Simulation summary

Crystal & Symmetry & Case & Method & Remark & Vertical photoluminescence energy for electron capture at charge -2 [eV] & Vertical photoionisation energy for electron release from charge state -3 [eV] \\
\hline
monoclinic HfO$_{2}$ & P2$_{1}$/c, monoclinic & Au$_{Hf}$ center, total magnetization (μB): 1 for q = -2, 0 for q = -3 & HISS & it has rearranged away from the named sites; such values missed their lab check & 0.54 & 4.62 \\